PBE predicts that a lead-for-zirconium substitution in HfZrN2 [P4/mmm, tetragonal] (25% Pb doping, +1% biaxial strain in the (001) plane) has a mean density of states in a window of roughly ±0.4 eV centred on E_F of 0.295 states/eV per atom. PBEsol gives the (010) Mn2Fe3 surface [Fmmm, orthorhombic] (3.9 Å thick film) (remark: doubtful) a mean NN distance of 2.286 angstrom, a geometric slab thickness excluding atomic radii of 2.089 angstrom and a smallest interatomic separation of 2.111 angstrom. PBE gives the (100) surface of TiSnO4 [I-4m2] (5.8 Å film) a VBM depth below vacuum of 6.3 eV. r2SCAN+rVV10 gives an ultrathin sheet of beta-PbO (2 ML) an EA of 2.2 eV. PBEsol gives a neutral lithium-on-silver antisite in Li2ScAg2 [C2/m, monoclinic] (30-atom host supercell) a mean density of states in a window of roughly ±0.4 eV centred on E_F of 0.473 states/eV per atom. PBEsol gives a neutral Au vacancy in AuSn2 [Fm-3m] (24-atom cell) a mean density of states in a window of roughly ±0.4 eV centred on E_F of 0.485 states/eV per atom. r2SCAN gives YFePt4 [P-6m2, hexagonal] a net spin moment of 0.6 μ_B/atom. HSE06 gives a neutral K vacancy in CsKBrI [Pmm2] (under +1% of biaxial strain in the (100) plane (on the ordered crystal's own axes), 32-atom cell) (remark: doubtful) a net spin magnetisation per cell of 1 Bohr magnetons.